bcc W Σ13 (431)[-111] symmetric tilt grain boundary containing B, one solute atom per 1.02 nm² | r²SCAN (remark: not checked against measurements) | E<sub>seg</sub>^FS (interstitial site in bulk W → most stable site on either fracture surface, negative = bound) -2.74 eV